Computed values

crystal, symmetry, case, method, theoretical band gap Eg [eV]
KRbMg3GeP4, P2, uniaxial strain ∥ [001]: +1.2%, DFT-HSE06, 1.65